Compound, Symmetry, Case, Functional, Remark, Result
Sc2ZnIn, Fm-3m, -, RPA@r²SCAN, -, E_form -0.4 eV atom⁻¹
Sr4TeSe3, R-3m, -, GGA-PBEsol, -, E_form -2.0 eV atom⁻¹
YScIn2N4, I-4m2, +3% biaxial strain in the (001) plane, r²SCAN, -, atomic volume 13 Å^3/atom
KCdSbBrCl5, P1, -, LAK, doubtful: it includes the strain energy of another functional's geometry, excess enthalpy over a mechanical mixture of P312 KCdSbCl6 and P312 KCdSbBr6 -0.142 meV per atom
CuSn4, Ccce, -1% uniaxial strain along [010], PET-MAD-S 1.6 (machine-learned potential), doubtful, atomic volume 25 Å^3/atom
VO, R-3m, -, r²SCAN, -, min. optical phonon freq. at Γ (imag. as negative) 310.4 cm^-1
IrGe, R-3m, -, optB88-vdW, -, electronic DOS in a window of about ±0.2 eV centered on the Fermi energy 0.488 states/eV per atom; average vF 6.388 10⁵ m/s
YSc2In3S6, C2/m, -, r²SCAN, -, crystal density 4.183 g cm⁻³; mean nearest-neighbour distance 2.744 Å; a-axis lattice constant 6.642 Å; cell length b 11.49 Å; lattice parameter c 7.766 Å; interaxial angle β in the conventional cell 106.5 degrees
Mg2TiRh4In, P4/mmm, -, rVV10, -, E_form -0.7 eV atom⁻¹
Sn3Si6C, Cm, -, HSE, -, E_form 0.3 eV atom⁻¹
InAu2AsTe4, P1, -, GGA-PBEsol, doubtful: the gap is so narrow that the bands may be inverted, electron effective mass 0.23 mₑ
Ti2GaGe3, Amm2, +0.8% biaxial strain in the (001) plane, PET-OMAD-S (machine-learned potential), -, min. optical phonon freq. at Γ (imag. as negative) 95.64 cm^-1
Al2In3N5, Imm2, -, r²SCAN, without LO-TO splitting, maximum zone-center phonon frequency (no LO-TO splitting) 720 cm^-1
BaSc2Te4, Cccm, -, r²SCAN, doubtful, electron effective mass 1.23 mₑ
CaO2, Immm, -0.75% biaxial strain in the (100) plane, DSH, -, calculated minimum direct band gap 6.953 eV
V3Mn, Cmmm, -, HSE, -, electronic DOS in a window of about ±0.2 eV centered on the Fermi energy 0.721 states/eV per atom; average vF 4.938 10⁵ m/s
V2Ni, Fmmm, -, PET-OMat-S (machine-learned potential), -, E_form -0.1 eV atom⁻¹
Sc4Pt4BiSb3, P-43m, -, GGA-PBEsol, -, incompressibility 122 GPa
Sc2PbSnO6, R3, -, GGA-PBEsol, -, incompressibility 146 GPa
NbVO5, P4/nmm, at 3 GPa, GGA-PBEsol, -, atomic volume 13 Å^3/atom
LaYLuF3Br6, Cm, -, rVV10, -, VRH shear modulus G 14.38 GPa; aggregate Young's modulus Y (VRH) 36.19 GPa; highest Gamma-point phonon wavenumber of the calculated cell 487.4 cm^-1; excess enthalpy over a mechanical mixture of C2/m YLu2F3Br6 and C2/m La2YF3Br6 2.018 meV per atom; polycrystalline Poisson's ratio ν (Hill average) 0.258
Cs4Au2PAs, Amm2, -, r²SCAN, -, crystal density 5.931 g cm⁻³; mean nearest-neighbour distance 3.046 Å; a-axis lattice constant 6.757 Å; cell length b 11.05 Å; lattice parameter c 7.735 Å; mean interatomic distance between gold and its 2 nearest neighbouring atoms 2.451 Å
Mo2Pt3Ni, P-6m2, -, GGA-PBEsol, without LO-TO splitting, maximum zone-center phonon frequency (no LO-TO splitting) 246 cm^-1
Zn6MgS6Se, R3m, -, r²SCAN, -, E_form -1.1 eV atom⁻¹